DFT (PBEsol) run on HfO2 in the tetragonal P42/nmc structure with In replacing 6.25% of the cations, charge-balanced by vacancies on 1.56% of the O sites, polar-phase (111) in-plane lattice, ε_∥ = -2%, this phase in its lowest-energy epitaxial orientation, single quasirandom Hf30In2O63 supercell (remark: the same calculation in r2SCAN+rVV10 missed its lab check; the tetragonal cell is distorted, and is tetragonal only on average) finished: energy relative to the polar Pca21 film = 8.3 meV per formula unit
r2SCAN+rVV10 run on polar Pca2₁ phase of HfO2 with 6.25 cat.% Gd and compensating vacancies on 1.56% of O sites, polar-phase (111) in-plane lattice, ε_∥ = -3%, this phase in its lowest-energy epitaxial orientation, single quasirandom Hf30Gd2O63 supercell (remark: not checked against measurements) finished: energy relative to the polar Pca21 film = -3.5 meV per formula unit
DFT (PBEsol) run on antipolar Pbca-ZrO2 with 12.5% of the host cations replaced by aluminum and 3.12% of the oxygen sites left vacant to compensate, polar-phase (111) in-plane lattice, ε_∥ = +2%, this phase in its lowest-energy epitaxial orientation, single quasirandom Zr28Al4O62 supercell (remark: not checked against measurements; the polar phase is strongly distorted; the antipolar phase is strongly distorted) finished: energy relative to the polar Pca21 film = 32.0 meV per formula unit
r2SCAN meta-GGA run on Y- and Ta-codoped o-Hf0.5Zr0.5O2 (Pca2₁), Y at 6.25% and Ta at 6.25% of the cation sublattice, polar-phase (001) in-plane lattice, ε_∥ = +2%, this phase in its lowest-energy epitaxial orientation, single quasirandom Hf14Zr14Y2Ta2O64 supercell (remark: not checked against measurements) finished: energy relative to the polar Pca21 film = -11.7 meV per formula unit
r2SCAN meta-GGA run on monoclinic (P21/c) ZrO2 with Sr on 6.25% of the cation sites and compensating vacancies on 3.12% of the O sites, clamped to the polar phase's (001) plane at +2% biaxial strain, in its own lowest orientation, one quasi-random Zr30Sr2O62 cell (remark: not checked against measurements; the monoclinic phase is strongly distorted) finished: energy relative to the polar Pca21 film = -42.5 meV per formula unit
DFT-LDA run on polar Pca2₁ phase of ZrO2 with 12.5 cat.% Gd and compensating vacancies on 3.12% of O sites, polar-phase (001) in-plane lattice, ε_∥ = 0%, this phase in its lowest-energy epitaxial orientation, single quasirandom Zr28Gd4O62 supercell (remark: not checked against measurements; a more distorted form of the stress-free polar phase is lower) finished: energy relative to the polar Pca21 film = 0.0 meV per formula unit
r2SCAN+rVV10 run on scandium-doped HfO2, monoclinic P21/c polymorph, 12.5% cation-site substitution, 3.12% of O sites vacant as compensation, polar-phase (001) in-plane lattice, ε_∥ = -2%, this phase in its lowest-energy epitaxial orientation, single quasirandom Hf28Sc4O62 supercell (remark: not checked against measurements) finished: energy relative to the polar Pca21 film = -25.7 meV per formula unit
HSE06 on r2SCAN+rVV10 geometries run on polar Pca2₁ phase of Hf0.5Zr0.5O2 with 3.12 cat.% Be and compensating vacancies on 1.56% of O sites, polar-phase (111) in-plane lattice, ε_∥ = 0%, this phase in its lowest-energy epitaxial orientation, single quasirandom Zr16Hf15BeO63 supercell (remark: not checked against measurements) finished: energy relative to the polar Pca21 film = 0.0 meV per formula unit
DFT-LDA run on antipolar Pbca-HfO2 with 12.5% of the host cations replaced by gadolinium and 3.12% of the oxygen sites left vacant to compensate, polar-phase (111) in-plane lattice, ε_∥ = -2%, this phase in its lowest-energy epitaxial orientation, single quasirandom Hf28Gd4O62 supercell (remark: not checked against measurements) finished: energy relative to the polar Pca21 film = 3.4 meV per formula unit
r2SCAN+rVV10 run on vacancy-containing ZrO2, antipolar o-phase (Pbca), 1.56% of O lattice sites unoccupied without compensation, lattice-matched to the (001) plane of the polar phase at -2% biaxial strain, in its own lowest-energy orientation, Zr32O63 supercell (remark: not checked against measurements) finished: energy relative to the polar Pca21 film = -42.5 meV per formula unit
r2SCAN meta-GGA run on lutetium-doped Hf0.5Zr0.5O2, monoclinic P21/c polymorph, 6.25% cation-site substitution, 1.56% of O sites vacant as compensation, polar-phase (001) in-plane lattice, ε_∥ = -2%, this phase in its lowest-energy epitaxial orientation, single quasirandom Hf15Zr15Lu2O63 supercell (remark: not checked against measurements) finished: energy relative to the polar Pca21 film = -37.1 meV per formula unit
r2SCAN+rVV10 run on antipolar orthorhombic Pbca Hf0.5Zr0.5O2 with cation fractions of 6.25% lanthanum and 6.25% tantalum, polar-phase (001) in-plane lattice, ε_∥ = +2%, this phase in its lowest-energy epitaxial orientation, single quasirandom Hf14Zr14La2Ta2O64 supercell (remark: not checked against measurements) finished: energy relative to the polar Pca21 film = -17.5 meV per formula unit
HSE06 on r2SCAN+rVV10 geometries run on Pca2₁ Hf0.5Zr0.5O2, polar-phase (011) in-plane lattice, ε_∥ = -3%, this phase in its lowest-energy epitaxial orientation, single quasirandom Hf16Zr16O64 supercell (remark: not checked against measurements) finished: energy relative to the polar Pca21 film = 0.0 meV per formula unit